Calculated properties

Q: What does r²SCAN give for orthorhombic silver oxide (Ag₂O₃) [Fdd2]?
A: The elastic constant (C11) is 197 GPa, the elastic constant (C12) is 73.6 GPa, the elastic constant (C13) is 73.8 GPa, the elastic constant (C22) is 202 GPa, the elastic constant (C23) is 85.4 GPa and the elastic constant (C33) is 85.1 GPa.

Q: What does r²SCAN+rVV10 and r²SCAN give for monoclinic gallium telluride (Ga₂Te₃) [Cc]?
A: The elastic constant (C11) is 62.5 GPa, the elastic constant (C12) is 18.6 GPa, the elastic constant (C13) is 13.6 GPa, the elastic constant (C22) is 53.1 GPa, the elastic constant (C23) is 12.1 GPa and the elastic constant (C33) is 76.2 GPa.